First-principles data

With r2SCAN meta-GGA, we obtain for Ti at the Σ13 (510)[001] symmetric tilt grain boundary in bcc Mo (one solute atom per 0.76 nm²) (remark: this method missed its lab check) an E_seg at the most favorable segregation site, relative to a substitutional site in bulk Mo (negative if bound) of -0.11 eV.